First-principles data

RuB (P6̄m2) was studied in r2SCAN, for the best-conducting or the mean polarisation (remark: above a zero of ε1 at 1.61 eV that is too damped to count), where its lowest plasmon energy ħω_p (highest-conductivity or averaged polarization) equals 13.57 eV.
TaNb2N4 (P4/mmm) (wavelength: 633, thickness: 10) was studied in PBEsol, for the best-conducting or the mean polarisation (remark: above a zero of ε1 at 1.64 eV that is too damped to count), where its lowest plasmon energy ħω_p (highest-conductivity or averaged polarization) equals 14.42 eV.
Within PBEsol, for the best-conducting or the mean polarisation, Li₅Ge₃Sb (Amm2) (wavelength: 633, thickness: 10) is found to have a lowest plasmon energy ħω_p (highest-conductivity or averaged polarization) of 14.09 eV.
Rb₃C₆F₂ (P3̄m1) was studied in r2SCAN, for the best-conducting or the mean polarisation, where its lowest plasmon energy ħω_p (highest-conductivity or averaged polarization) equals 2.33 eV.
Within r2SCAN, for the best-conducting or the mean polarisation, LuMgHf₂N₄ (Imma) is found to have a lowest plasmon energy ħω_p (highest-conductivity or averaged polarization) of 1.90 eV.
Within r2SCAN, for the best-conducting or the mean polarisation, Mg₄TlPb₃ (Im3̄m) (remark: above a zero of ε1 at 2.40 eV that is too damped to count) is found to have a lowest plasmon energy ħω_p (highest-conductivity or averaged polarization) of 11.40 eV.
CaNd₃Sc₄Te₈ (R3̄m) was studied in r2SCAN, for the best-conducting or the mean polarisation (remark: above a zero of ε1 at 1.96 eV that is too damped to count), where its lowest plasmon energy ħω_p (highest-conductivity or averaged polarization) equals 15.71 eV.
Within r2SCAN, for the best-conducting or the mean polarisation, Mo₄O₉F₃ (R3) (wavelength: 555, thickness: 200) (remark: above a zero of ε1 at 2.02 eV that is too damped to count) is found to have a lowest plasmon energy ħω_p (highest-conductivity or averaged polarization) of 5.42 eV.
Within r2SCAN, for the best-conducting or the mean polarisation, BiScS2 (C2/c) (remark: above a zero of ε1 at 1.65 eV that is too damped to count) is found to have a lowest plasmon energy ħω_p (highest-conductivity or averaged polarization) of 7.42 eV.
Ti₃O₂N₂ (Cmmm) was studied in r2SCAN, for the best-conducting or the mean polarisation (remark: above a zero of ε1 at 2.09 eV that is too damped to count), where its lowest plasmon energy ħω_p (highest-conductivity or averaged polarization) equals 12.48 eV.
RbBa₃O₂ (Cmcm) was studied in r2SCAN, for the best-conducting or the mean polarisation, where its lowest plasmon energy ħω_p (highest-conductivity or averaged polarization) equals 2.04 eV.
Within r2SCAN, for the best-conducting or the mean polarisation, AlReO4 (Cmmm) (remark: above a zero of ε1 at 0.34 eV that is too damped to count) is found to have a lowest plasmon energy ħω_p (highest-conductivity or averaged polarization) of 21.70 eV.
U₂Cr₂C₃ (C2/m) was studied in r2SCAN, for the best-conducting or the mean polarisation (remark: above a zero of ε1 at 1.72 eV that is too damped to count), where its lowest plasmon energy ħω_p (highest-conductivity or averaged polarization) equals 16.19 eV.
Within r2SCAN+rVV10, for the best-conducting or the mean polarisation, In₁₁HfSn₄O₂₄ (C2) (wavelength: 633, thickness: 10) is found to have a lowest plasmon energy ħω_p (highest-conductivity or averaged polarization) of 0.66 eV and a photon energy at which the interband ε_2 reaches 1 for the best-conducting or the mean polarization of 1.29 eV.
Within r2SCAN, for the best-conducting or the mean polarisation, Sr₂₁La₆O₂₆ (I4/mmm) is found to have a lowest plasmon energy ħω_p (highest-conductivity or averaged polarization) of 1.70 eV.
Zr₂Se₂S (Fddd) was studied in r2SCAN, for the best-conducting or the mean polarisation (remark: above a zero of ε1 at 1.89 eV that is too damped to count), where its lowest plasmon energy ħω_p (highest-conductivity or averaged polarization) equals 19.44 eV.
Ca₁₁Bi₂O₁₁ (I4/mmm) was studied in r2SCAN, for the best-conducting or the mean polarisation, where its lowest plasmon energy ħω_p (highest-conductivity or averaged polarization) equals 2.63 eV.
Mg₃NbN₃F (R3m) was studied in r2SCAN, for the best-conducting or the mean polarisation (remark: above a zero of ε1 at 1.51 eV that is too damped to count), where its lowest plasmon energy ħω_p (highest-conductivity or averaged polarization) equals 10.00 eV.
Within r2SCAN, for the best-conducting or the mean polarisation, Sr12Nd4O15 (Im-3m) (remark: above a zero of ε1 at 1.83 eV that is too damped to count) is found to have a lowest plasmon energy ħω_p (highest-conductivity or averaged polarization) of 2.49 eV.
BaAcH₄ (P4/mmm) (wavelength: 633, thickness: 10) was studied in r2SCAN, for the best-conducting or the mean polarisation, where its lowest plasmon energy ħω_p (highest-conductivity or averaged polarization) equals 1.56 eV.
Zr₅C₃As₂ (R3̄m) was studied in r2SCAN, for the best-conducting or the mean polarisation (remark: above a zero of ε1 at 1.19 eV that is too damped to count), where its lowest plasmon energy ħω_p (highest-conductivity or averaged polarization) equals 19.49 eV.
Within r2SCAN+rVV10, for the best-conducting or the mean polarisation, BiTe (Fm3̄m) is found to have a lowest plasmon energy ħω_p (highest-conductivity or averaged polarization) of 5.50 eV.
Na₂Nd₂TbTe₂Se₃ (R3m) (wavelength: 633, thickness: 10) was studied in r2SCAN, for the best-conducting or the mean polarisation, where its lowest plasmon energy ħω_p (highest-conductivity or averaged polarization) equals 1.06 eV and its photon energy at which the interband ε_2 reaches 1 for the best-conducting or the mean polarization equals 0.92 eV.
Within r2SCAN, for the best-conducting or the mean polarisation, LaScTe₂ (R3̄m) (remark: above a zero of ε1 at 1.96 eV that is too damped to count) is found to have a lowest plasmon energy ħω_p (highest-conductivity or averaged polarization) of 14.86 eV.